Simulation summary

Q: What does optB88-vdW//rev-vdW-DF2 give for an adlayer of CH3 on Ru(0001) (1.02 nm² cell)?
A: The average adsorption energy per adsorbate at a coverage of 1.0 nm⁻² (negative if bound) is -2.33 eV, the average adsorption energy per adsorbate at a coverage of 2.9 nm⁻² (negative if bound) is -2.30 eV, the average adsorption energy per adsorbate at a coverage of 3.9 nm⁻² (negative if bound) is -2.28 eV, the average adsorption energy per adsorbate at a coverage of 5.9 nm⁻² (negative if bound) is -2.19 eV, the average adsorption energy per adsorbate at a coverage of 6.9 nm⁻² (negative if bound) is -2.18 eV and the average adsorption energy per adsorbate at a coverage of 7.9 nm⁻² (negative if bound) is -2.17 eV.

Q: What does optB88-vdW//rev-vdW-DF2 give for AlCl overlayer on Rh(111) (slab area 1.01 × 10⁻¹⁴ cm² per cell) (remark: not checked against measurements; lies above a mixture of thinner and denser layers in rev-vdW-DF2)?
A: The average adsorption energy per adsorbate at a coverage of 3.0 nm⁻² (negative if bound) is -3.37 eV, the average adsorption energy per adsorbate at a coverage of 4.0 nm⁻² (negative if bound) is -3.40 eV, the average adsorption energy per adsorbate at a coverage of 5.0 nm⁻² (negative if bound) is -3.40 eV and the average adsorption energy per adsorbate at a coverage of 7.0 nm⁻² (negative if bound) is -3.50 eV.

Q: What does RPBE//rev-vdW-DF2 give for C6H6 overlayer on Mo(321) (slab area 1.67 × 10⁻¹⁴ cm² per cell) (remark: not checked against measurements; a forced packing, past saturation)?
A: The average adsorption energy per adsorbate at a coverage of 3.0 nm⁻² (negative if bound) is 0.04 eV.

Task: estimate the RPBE//rev-vdW-DF2 result for the C6H6 adsorbate layer on the Si termination of hexagonal MoSi2(10-11) (slab area 1.07 × 10⁻¹⁴ cm² per cell) (remark: not checked against measurements; the surface itself rearranges; at best metastable in rev-vdW-DF2; a forced packing, past saturation).
Answer: average adsorption energy per adsorbate at a coverage of 3.7 nm⁻² (negative if bound) 1.83 eV